First-principles data

| formula | system | theory | remark | principal ¹⁷O hyperfine value (smallest in size) [MHz] | principal ¹⁷O hyperfine value (middle in size) [MHz] | principal ¹⁷O hyperfine value (largest in size) [MHz] | core-polarization part of the isotropic ¹⁷O hyperfine coupling [MHz] |
|---|---|---|---|---|---|---|---|
| α-Al2O3 | Ag substitutional on Al, charge 0, spin 1, about C3 symmetry, nucleus: O with 3 Al at 1.84 to 1.99 Å and 1 Ag at 2.13 Å, 2.13 Å from the atom with the most spin, mean of 3 alike | HSE06 hybrid DFT | - | -12.9 | -12.9 | -62.0 | 13.2 |
| ferroelectric orthorhombic HfO2 | C-Sc pair (C_O–Sc_Hf), charge 0, spin 1/2, on the O site with 3 Hf at a mean 2.10 Å, about C1 symmetry, nucleus: O with 1 C at 1.42 Å, 1 Sc at 2.06 Å and 1 Hf at 2.14 Å, 1.42 Å from the atom with the most spin | HSE06 hybrid DFT | this charge is never the stable one; the electron may be partly the host's own | 5.84 | 7.15 | -51.8 | 15.1 |